Computed values

With rev-vdW-DF2, we obtain for the band of the antisymmetric Si-C stretch of CH3 bonded to Si (mixed with the skeletal bend at Si bonded to two C, Cl and O; rock of CH3 bonded to Si; one mode per cell) at the reacting site after the step O-H* + SiMe3Cl → O-SiMe2Cl* + CH4 on amorphous SiO2 surface model (OH coverage = 4.1 nm⁻²) (1.5 nm² per periodic cell) (remark: such values missed their lab check in r2SCAN+rVV10; one small patch, and a learned potential made the glass; the product may have lower forms) a harmonic wavenumber of 795 cm-1.

Calculations on a loss peak (mostly the symmetric Si-H stretch of SiH2 bonded to two Si) in the infrared difference spectrum (after less before, reacting groups only, field normal to the surface, 20 cm-1 line width) of the step SiH2* → Si* + H2(g) (bridging the two atoms of one dimer (Si and Si)) on otherwise unpassivated Si(001)-2×1 surface (2.4 nm² per periodic cell) with r²SCAN+rVV10 (remark: the product may have lower forms) yield a harmonic wavenumber of 2199 cm-1.

With rev-vdW-DF2, we obtain for the band of the rock of CH3 bonded to Si (mixed with the antisymmetric Si-C stretch of CH3 bonded to Si; the 2nd highest in wavenumber of 3 such; 2 modes per cell) at the reacting site after the step N-H* + SiMe2(NMe2)2 → N-SiMe2(NMe2)* + HNMe2 on β-Si3N4(0001) with surface densities of 6.0 nm⁻² for NH2 and 6.0 nm⁻² for NH (1.5 nm² per periodic cell) (remark: such values missed their lab check in r2SCAN+rVV10; the product may have lower forms) a harmonic wavenumber (intensity-weighted mean) of 764 cm-1.

Calculations on the band of the Si-O stretch of O bonded to Hf and Si (mixed with the skeletal bend at Si bonded to three C and O; bend of OH bonded to two Hf; one mode per cell) at the reacting site after the step O-H* + SiMe3Cl → O-SiMe3* + HCl on HfO2(-111) (monoclinic, hydroxylated, terminal OH 2.3/nm², bridging OH 2.3/nm²) (1.3 nm² per periodic cell) with PBEsol (remark: such values missed their lab check in r2SCAN+rVV10; the product may have lower forms) yield a harmonic wavenumber of 925 cm-1.

With rev-vdW-DF2, we obtain for the band of the Mo-O stretch of O bonded to Mo (one mode per cell) at the reacting site after the step O-H* + MoOCl4 → O-MoOCl3* + HCl on hydroxylated α-Al2O3(0001) surface with 15.3 bridging OH groups per nm² (1.4 nm² per periodic cell) (remark: such values missed their lab check in r2SCAN+rVV10; the product may have lower forms) a harmonic wavenumber of 973 cm-1.